Computed values

zinc-blende GaP, Cu incorporated on the Ga sublattice (Cu_Ga), q = -2, no scattering by free electrons or holes by HSE06 (partly with r²SCAN force constants) + T-matrix and Boltzmann transport (remark: the same calculation in r2SCAN missed its lab check on dopants that give free carriers; the defect's scattering is probably a little low; the change in the bonds probably reaches beyond the atoms calculated) -> defect density required to reduce the lattice thermal conductivity by 10% at room temperature 2.5e+19 cm⁻³, defect density required to reduce the lattice thermal conductivity by 50% at room temperature 3.5e+20 cm⁻³
wurtzite AlN (space group P6_3mc, No. 186), Ag incorporated on the Al sublattice (Ag_Al), charge state -2, free-carrier scattering neglected, directionally averaged by HSE06 (partly with r²SCAN force constants) + T-matrix and Boltzmann transport (remark: the same calculation in r2SCAN missed its lab check on dopants that give free carriers; the defect's scattering is probably a little low; from a small supercell, whose images affect the defect strongly) -> defect density required to reduce the lattice thermal conductivity by 10% at room temperature 2.5e+18 cm⁻³, defect density required to reduce the lattice thermal conductivity by 50% at room temperature 4.5e+19 cm⁻³
c-In2O3, Nb incorporated on the In sublattice (Nb_In), In position of site symmetry C2, defect charge +2, electron-phonon scattering not included by HSE06 (partly with r²SCAN force constants) + T-matrix and Boltzmann transport (remark: the same calculation in r2SCAN missed its lab check on dopants that give free carriers; the defect's scattering is probably a little low) -> defect density required to reduce the lattice thermal conductivity by 10% at room temperature 1.3e+20 cm⁻³
C (space group Fd-3m, No. 227), substitutional Cl (Cl_C), q = +1, no scattering by free electrons or holes by r²SCAN + T-matrix and Boltzmann transport (remark: this method missed its lab check on dopants that give free carriers) -> defect density required to reduce the lattice thermal conductivity by 10% at room temperature 9.7e+17 cm⁻³, defect density required to reduce the lattice thermal conductivity by 50% at room temperature 1.4e+19 cm⁻³
β-SiC, Zn incorporated on the C sublattice (Zn_C), charge state +4, Zn relaxed off-center, resembling an interstitial–vacancy pair, free-carrier scattering neglected by PBEsol (partly with r²SCAN force constants) + T-matrix and Boltzmann transport (remark: the same calculation in r2SCAN missed its lab check on dopants that give free carriers; the defect's scattering is probably a little low; may not be converged in the phonon mesh; from a small supercell, whose images affect the defect strongly) -> defect density required to reduce the lattice thermal conductivity by 10% at room temperature 1.6e+18 cm⁻³, defect density required to reduce the lattice thermal conductivity by 50% at room temperature 3e+19 cm⁻³
rock-salt MgO, Ni incorporated on the Mg sublattice (Ni_Mg), q = +2, no scattering by free electrons or holes by HSE06 (partly with r²SCAN force constants) + T-matrix and Boltzmann transport (remark: the same calculation in r2SCAN missed its lab check on dopants that give free carriers; the defect's scattering is probably a little low) -> defect density required to reduce the lattice thermal conductivity by 10% at room temperature 4.6e+19 cm⁻³, defect density required to reduce the lattice thermal conductivity by 50% at room temperature 8.8e+20 cm⁻³
c-Si, substitutional N (N_Si), q = +1, no scattering by free electrons or holes by r²SCAN + T-matrix and Boltzmann transport (remark: this method missed its lab check on dopants that give free carriers) -> defect density required to reduce the lattice thermal conductivity by 10% at room temperature 2.3e+19 cm⁻³, defect density required to reduce the lattice thermal conductivity by 50% at room temperature 5.9e+20 cm⁻³
alpha-BeO, Mg incorporated on the Be sublattice (Mg_Be), uncharged defects, mean over crystal directions by r²SCAN + T-matrix and Boltzmann transport (remark: this method missed its lab check) -> defect density required to reduce the lattice thermal conductivity by 10% at room temperature 1.1e+19 cm⁻³, defect density required to reduce the lattice thermal conductivity by 50% at room temperature 1.4e+20 cm⁻³
ZnInGaO4 (space group R3m, No. 160), H incorporated on the O sublattice (H_O), orientationally averaged, ordered configuration, Ga1Zn3-coordinated O site, defect charge +1, scattering by free carriers not included by PBEsol (partly with r²SCAN force constants) + T-matrix and Boltzmann transport (remark: the same calculation in r2SCAN missed its lab check on dopants that give free carriers; the defect's scattering is probably a little low; the real, disordered material conducts heat much less well) -> defect density required to reduce the lattice thermal conductivity by 10% at room temperature 4.6e+19 cm⁻³
alpha-Al2O3 (space group R-3c, No. 167), F incorporated on the O sublattice (F_O), charge state +1, free-carrier scattering neglected, directionally averaged by PBEsol (partly with r²SCAN force constants) + T-matrix and Boltzmann transport (remark: the same calculation in r2SCAN missed its lab check on dopants that give free carriers; the defect's scattering is probably a little low) -> defect density required to reduce the lattice thermal conductivity by 10% at room temperature 1.7e+20 cm⁻³
beta-Ga2O3 (space group C2/m, No. 12), gallium vacancies, tetrahedrally coordinated Ga site, q = -3, without scattering by free carriers, orientation-averaged by r²SCAN + T-matrix and Boltzmann transport (remark: this method missed its lab check on dopants that give free carriers; the defect's scattering is probably a little low; the change in the bonds probably reaches beyond the atoms calculated; a lower structure may have been missed; this charge state may not be the stable one) -> defect density required to reduce the lattice thermal conductivity by 10% at room temperature 2.4e+19 cm⁻³, defect density required to reduce the lattice thermal conductivity by 50% at room temperature 3.6e+20 cm⁻³
diamond-cubic Ge (space group Fd-3m, No. 227), substitutional N (N_Ge), q = -1, no scattering by free electrons or holes by r²SCAN + T-matrix and Boltzmann transport (remark: this method missed its lab check on dopants that give free carriers; sensitive to a small gap between the defect's levels) -> defect density required to reduce the lattice thermal conductivity by 10% at room temperature 2.2e+19 cm⁻³, defect density required to reduce the lattice thermal conductivity by 50% at room temperature 2.8e+20 cm⁻³